DFT results

Compound & System & Theory & Remark & C_Q (e²qQ/h) of ¹⁷O [MHz] \\
\hline
amorphous InGaZnO4 of low density (5.53 g/cm³) & O atom (bonded to 1 In, 1 Ga and 1 Zn; 3.30 Å from the defect) at an O vacancy holding one H (charge -1; as H on metal; the missing O was bonded to 2 In and 1 Zn; nearest metals Zn at 1.7 Å, In at 1.7 Å, In at 2.3 Å, Zn at 3.2 Å and In at 3.3 Å) & LAK on r2SCAN geometries & such values missed their lab check; a learned potential made the glass; metals trap two of the electrons, and in HSE06 such forms are almost never as stable as charge +1 & 3.73 \\